Computed values

Task: estimate the r²SCAN+rVV10 result for W(110) on CaF2(111) (fluorite structure) (remark: this method failed a lab check: a work of adhesion's change between two substrates).
Answer: work of separation 0.60 J/m², work of adhesion (at most twice the metal's surface energy) 0.60 J/m² and contact angle 148 degrees

Task: estimate the r²SCAN+rVV10 result for a film of ZrSi₂(021) on CrSb(101̄0).
Answer: work of separation 1.75 J/m², shortest distance across 2.32 Å and contact potential -0.14 eV

Task: estimate the r²SCAN+rVV10 result for a film of SrO₂(001) on LiC(011).
Answer: work of separation 0.80 J/m², shortest distance across 1.99 Å and interface dipole 0.13 eV

Task: estimate the r²SCAN+rVV10 result for P63/mmc PtSb(10-10) on Cmcm Al2TiO5(011) (remark: this method failed a lab check: work of separation).
Answer: work of separation 0.28 J/m²

Task: estimate the r²SCAN+rVV10 result for a film of NbP(101) on Ta₂GaC(0001).
Answer: work of separation 4.45 J/m², shortest distance across 2.38 Å and contact potential -0.54 eV

Q: What does r²SCAN+rVV10 give for a film of YSe(100) on Te(101̄0) (remark: this method failed a lab check: work of separation)?
A: The work of separation is 1.41 J/m².

Task: estimate the r²SCAN+rVV10 result for Sn(100) on top of VSi-terminated V₃Si(001).
Answer: work of separation 2.42 J/m², work of adhesion (at most twice the metal's surface energy) 1.19 J/m², contact angle 0 degrees and spacing 2.25 Å

Q: What does r²SCAN+rVV10 give for P-3m1 BaMg2As2(0001) on P-4m2 Ga2AsP(100) [zincblende (110)]?
A: The work of separation is 0.90 J/m², the shortest distance across is 2.46 Å and the interface dipole is -1.40 eV.